DFT results

We ran PBE0-D3(BJ) on gaseous SCl and found that its S-Cl bond length (central atom to ligand) is 1.970 Å, its partial charge on the central S from IAO population analysis is 0.04 e and its Bader partial charge on the S centre is 0.22 e.